## amorphous oxide with a metal composition of In:Ga:Zn = 3:2:1, O atom (bonded to 3 In and 1 Zn; 3.88 Å from the defect) at interstitial H (charge +1; as a hydroxyl; nearest metals Ga at 2.5 Å, In at 2.6 Å, Ga at 2.6 Å, In at 2.7 Å and In at 2.8 Å)
r²SCAN results
remark: not checked against measurements; a learned potential made the glass; without the cell's charged background, about 0.2 eV higher per unit of positive charge; with the core hole its sign may differ
initial-state O 1s binding-energy shift (relative to its element's mean in the defect-free film): -0.39 eV
initial-state O 1s binding-energy shift (relative to the same atom without the defect): 0.06 eV

## amorphous indium gallium oxide with an atomic In:Ga ratio of 1:2, O atom (bonded to 3 In and 1 Ga; 3.91 Å from the defect) at an O vacancy (charge +2; the missing O was bonded to 3 In and 1 Ga; nearest metals Ga at 2.3 Å, In at 2.3 Å, In at 2.4 Å, In at 2.7 Å and Ga at 2.9 Å)
r²SCAN results
remark: not checked against measurements; a learned potential made the glass; without the cell's charged background, about 0.2 eV higher per unit of positive charge; with the core hole its sign may differ
initial-state O 1s binding-energy shift (relative to its element's mean in the defect-free film): -0.43 eV
initial-state O 1s binding-energy shift (relative to the same atom without the defect): -0.20 eV

## amorphous indium gallium oxide with an atomic In:Ga ratio of 2:1, O atom (bonded to 2 In and 1 Ga; to 3 In and 1 Ga without the defect; 1.74 Å from the defect) at interstitial H (charge +1; as a hydroxyl; nearest metals Ga at 2.2 Å, Ga at 2.5 Å, In at 2.7 Å, In at 2.8 Å and Ga at 2.8 Å)
r²SCAN results
remark: not checked against measurements; a learned potential made the glass; without the cell's charged background, about 0.2 eV higher per unit of positive charge; with the core hole its sign may differ
initial-state O 1s binding-energy shift (relative to its element's mean in the defect-free film): 0.05 eV
initial-state O 1s binding-energy shift (relative to the same atom without the defect): 0.15 eV

## amorphous In-Ga-Zn oxide (In:Ga:Zn = 3:1:1), O atom (bonded to 2 In and 1 Ga; 2.73 Å from the defect) at interstitial H (charge -1; as a hydroxyl; nearest metals Zn at 2.5 Å, Ga at 2.7 Å, In at 2.7 Å, Zn at 2.7 Å and In at 2.9 Å)
r²SCAN results
remark: not checked against measurements; a learned potential made the glass; it may ionize in a larger cell; metals trap two of the electrons, and in HSE06 such forms are almost never as stable as charge +1; without the cell's charged background, about 0.2 eV higher per unit of positive charge; with the core hole its sign may differ
initial-state O 1s binding-energy shift (relative to its element's mean in the defect-free film): 0.43 eV
initial-state O 1s binding-energy shift (relative to the same atom without the defect): 0.21 eV

## amorphous indium zinc oxide with an atomic In:Zn ratio of 1:5, O atom (bonded to 4 Zn; 2.79 Å from the defect) at two interstitial H from a split H2 (charge 0; as one H on metal and a hydroxyl; the metals nearest to either H are Zn at 1.6 Å, Zn at 2.4 Å, Zn at 2.5 Å, In at 2.6 Å and In at 2.7 Å)
r²SCAN results
remark: not checked against measurements; a learned potential made the glass; includes a lasting rearrangement of the glass; with the core hole its sign may differ
initial-state O 1s binding-energy shift (relative to its element's mean in the defect-free film): 0.35 eV
initial-state O 1s binding-energy shift (relative to the same atom without the defect): 0.21 eV

## amorphous oxide with a metal composition of In:Ga:Zn = 1:3:6, O atom (bonded to 1 In and 2 Zn; 2.97 Å from the defect) at an O vacancy holding two H (charge +2; as one H on metal and a hydroxyl; the missing O was bonded to 2 Ga and 1 Zn; nearest metals Ga at 1.8 Å, Ga at 1.9 Å, Zn at 2.6 Å, Zn at 3.2 Å and Ga at 3.4 Å)
r²SCAN results
remark: not checked against measurements; a learned potential made the glass; without the cell's charged background, about 0.2 eV higher per unit of positive charge; with the core hole its sign may differ
initial-state O 1s binding-energy shift (relative to its element's mean in the defect-free film): -0.42 eV
initial-state O 1s binding-energy shift (relative to the same atom without the defect): 0.13 eV

## amorphous In-Ga-Zn oxide (In:Ga:Zn = 1:1:2), O atom (bonded to 1 In and 2 Zn; 3.07 Å from the defect) at an O vacancy (charge +2; the missing O was bonded to 2 In and 2 Zn; nearest metals Zn at 2.3 Å, In at 2.3 Å, In at 2.3 Å, Zn at 2.8 Å and Zn at 3.2 Å)
r²SCAN results
remark: not checked against measurements; a learned potential made the glass; without the cell's charged background, about 0.2 eV higher per unit of positive charge; with the core hole its sign may differ
initial-state O 1s binding-energy shift (relative to its element's mean in the defect-free film): -0.03 eV
initial-state O 1s binding-energy shift (relative to the same atom without the defect): 0.46 eV

## amorphous In-Ga-Zn oxide (In:Ga:Zn = 1:2:1), O atom (bonded to 1 In and 2 Ga; 2.98 Å from the defect) at interstitial H (charge -1; as H on metal; nearest metals Ga at 1.7 Å, In at 2.1 Å, Zn at 3.5 Å, Ga at 3.6 Å and Ga at 3.8 Å)
r²SCAN results
remark: not checked against measurements; a learned potential made the glass; usually not the lowest form at this charge; includes a lasting rearrangement of the glass; without the cell's charged background, about 0.2 eV higher per unit of positive charge; with the core hole its sign may differ
initial-state O 1s binding-energy shift (relative to its element's mean in the defect-free film): 0.12 eV
initial-state O 1s binding-energy shift (relative to the same atom without the defect): 0.03 eV